{"formula": "bare monoclinic ZrO2(-111)", "case": "surface O atom (bonded to 2 Zr, and to Hf of the adsorbate; 0.1 Å above the adsorbate-free surface's top heavy atom) beside intact adsorbed HfI4, coverage 0.75 per nm²", "xc": "PBEsol ΔSCF on r²SCAN+rVV10 geometries", "remark": "its lab check passed, but had no case like this", "O 1s core-level binding energy (CLBE, from the surface's pre-adsorption vacuum level, aligned to one measured peak) [eV]": 535.43, "oxygen 1s core-electron binding energy shift (ΔCEBE) from the same level in the substrate [eV]": 0.09}
{"formula": "hydroxylated (-111) face of monoclinic-phase HfO₂ bearing 2.3 terminal and 2.3 bridging OH groups per square nanometer", "case": "O atom (in C4H13N2OSn; bonded to H and Sn, and to Hf of the surface) of the adsorbed product of the step O-Sn(NMe2)3* + H2O → O-Sn(NMe2)2(OH)* + HNMe2 (earlier: Sn(NMe2)4 binds at O-H and loses NMe2 as HNMe2), 0.76 nm⁻² coverage", "xc": "PBEsol ΔSCF on r²SCAN+rVV10 geometries", "remark": "its lab check passed, but had no case like this; the product may have lower forms", "O 1s core-level binding energy (CLBE, from the surface's pre-adsorption vacuum level, aligned to one measured peak) [eV]": 537.37, "oxygen 1s core-electron binding energy shift (ΔCEBE) from the same level in the substrate [eV]": 2.03}
{"formula": "adsorbate-free In₂O₃(111) in the bixbyite structure", "case": "surface O atom (bonded to 3 In, and to Xe of the adsorbate; 0.1 Å above the adsorbate-free surface's top heavy atom) beside reacted XeF2 (split into FXe (on O) and F (on In)), 0.56 nm⁻² coverage", "xc": "r²SCAN ΔSCF on r²SCAN+rVV10 geometries", "remark": "its lab check passed, but had no case like this; other products may be lower", "O 1s core-level binding energy (CLBE, from the surface's pre-adsorption vacuum level, aligned to one measured peak) [eV]": 535.92, "oxygen 1s core-electron binding energy shift (ΔCEBE) from the same level in the substrate [eV]": 0.98, "initial-state term of ΔE_B(O 1s) relative to the substrate line [eV]": 0.94, "O 1s core-level shift from the substrate line (final-state part only) [eV]": 0.04}
{"formula": "bare TiN(100)", "case": "O atom (bonded to C, and to Ti of the surface) of intact adsorbed HCHO, coverage 0.86 per nm²", "xc": "RPBE ΔSCF on r²SCAN+rVV10 geometries", "remark": "its lab check passed, but had no case like this", "E_B(O 1s) (E_F = 0, calibrated to one experimental line) [eV]": 530.51}
{"formula": "amorphous SiO₂ with a surface OH density of 4.1 nm⁻²", "case": "O atom (in a molecule with no bond to the surface; bonded to H and C; accepting 2 H bonds from O, donating an H bond to O) of intact adsorbed tBuOH, 0.69 nm⁻² coverage", "xc": "r²SCAN ΔSCF on r²SCAN+rVV10 geometries", "remark": "its lab check passed, but had no case like this; one small patch, and a learned potential made the glass; the surface is metastable, as it has a lower form", "O 1s core-level binding energy (CLBE, from the surface's pre-adsorption vacuum level, aligned to one measured peak) [eV]": 538.72, "oxygen 1s core-electron binding energy shift (ΔCEBE) from the same level in the substrate [eV]": 0.51, "initial-state term of ΔE_B(O 1s) relative to the substrate line [eV]": 0.51, "O 1s core-level shift from the substrate line (final-state part only) [eV]": 0.00}
{"formula": "chlorinated rutile TiO2(110), with 2.6 terminal Cl and 2.6 bridging Cl per nm²", "case": "O atom (bonded to C, and to Ti of the surface) of intact adsorbed HCOOH, 0.87 nm⁻² coverage", "xc": "HSE06 ΔSCF on r²SCAN+rVV10 geometries", "remark": "its lab check passed, but had no case like this", "O 1s core-level binding energy (CLBE, from the surface's pre-adsorption vacuum level, aligned to one measured peak) [eV]": 538.82, "oxygen 1s core-electron binding energy shift (ΔCEBE) from the same level in the substrate [eV]": 2.15}
{"formula": "hydroxylated α-Al₂O₃(0001) (15.3 bridging OH/nm²)", "case": "surface O atom (bonded to H and 2 Al, and to Al of the adsorbate; donating 2 H bonds to O; level with the adsorbate-free surface's top heavy atom; one of 2 alike) beside the adsorbed product of the step O-AlMe2* → O-Al(CH2)* + CH4 (earlier: AlMe3 monomer binds at O-H and loses Me as CH4), 0.73 nm⁻² coverage", "xc": "HSE06 ΔSCF on r²SCAN+rVV10 geometries", "remark": "its lab check passed, but had no case like this; the product may have lower forms", "O 1s core-level binding energy (CLBE, from the surface's pre-adsorption vacuum level, aligned to one measured peak) [eV]": 535.98, "oxygen 1s core-electron binding energy shift (ΔCEBE) from the same level in the substrate [eV]": 1.83}
{"formula": "(3OH + H₂O)/GaN(0001) with one adsorbate on each top-layer Ga", "case": "surface O atom (bonded to H and Ga; accepting 2 H bonds from O, donating an H bond to F; 0.1 Å below the adsorbate-free surface's top heavy atom) beside reacted MoF6 (turned into F6MoO (with O from the slab, on Ga)), 0.95 nm⁻² coverage", "xc": "r²SCAN ΔSCF on r²SCAN+rVV10 geometries", "remark": "its lab check passed, but had no case like this; the slab has an unscreened polarization field; the surface is metastable, as it has a lower form; the slab's own field lowers the top's lines by roughly 0.2 eV against the substrate's; other products may be lower", "O 1s core-level binding energy (CLBE, from the surface's pre-adsorption vacuum level, aligned to one measured peak) [eV]": 536.14}
{"formula": "unfunctionalized (10-10) face of ZnO in the wurtzite structure", "case": "surface O atom (bonded to 3 Zn, and to Si of the adsorbate; 0.2 Å above the adsorbate-free surface's top heavy atom) beside the adsorbed product of the step SiH2(NEt2)2 → SiH2(NEt2)* + NEt2*, 0.75 nm⁻² coverage", "xc": "r²SCAN ΔSCF on r²SCAN+rVV10 geometries", "remark": "its lab check passed, but had no case like this; the product may have lower forms", "O 1s core-level binding energy (CLBE, from the surface's pre-adsorption vacuum level, aligned to one measured peak) [eV]": 536.84, "oxygen 1s core-electron binding energy shift (ΔCEBE) from the same level in the substrate [eV]": 1.37, "initial-state term of ΔE_B(O 1s) relative to the substrate line [eV]": 0.88, "O 1s core-level shift from the substrate line (final-state part only) [eV]": 0.49}
{"formula": "(2×2)-O_hcp/Ru(0001) at θ_O = 0.25", "case": "surface O atom (bonded to Ru, and to Si of the adsorbate; 0.9 Å above the adsorbate-free surface's top heavy atom) beside intact adsorbed SiH2, 0.99 nm⁻² coverage", "xc": "r²SCAN ΔSCF on r²SCAN+rVV10 geometries", "remark": "its lab check passed, but had no case like this; a bond of the surface opens", "E_B(O 1s) (E_F = 0, calibrated to one experimental line) [eV]": 528.97}
{"formula": "OH/H-terminated Si₀.₅Ge₀.₅(100) (OH on Si and H on Ge of each dimer, alternating sides along the row)", "case": "surface O atom (bonded to H and Si, and to Hf of the adsorbate; level with the adsorbate-free surface's top heavy atom) beside intact adsorbed HfCl4, 0.82 nm⁻² coverage", "xc": "HSE06 ΔSCF on r²SCAN+rVV10 geometries", "remark": "its lab check passed, but had no case like this; one random arrangement of the alloy", "O 1s core-level binding energy (CLBE, from the surface's pre-adsorption vacuum level, aligned to one measured peak) [eV]": 537.62}
{"formula": "clean (0001) surface of β-Si₃N₄", "case": "O atom (bonded to C, and to Si of the surface; accepting an H bond from O) of intact adsorbed hexafluoroacetylacetone (enol), 0.67 nm⁻² coverage", "xc": "HSE06 ΔSCF on r²SCAN+rVV10 geometries", "remark": "its lab check passed, but had no case like this; the surface is metastable, as it has a lower form; at best metastable, as a reacted form is lower", "O 1s core-level binding energy (CLBE, from the surface's pre-adsorption vacuum level, aligned to one measured peak) [eV]": 538.16}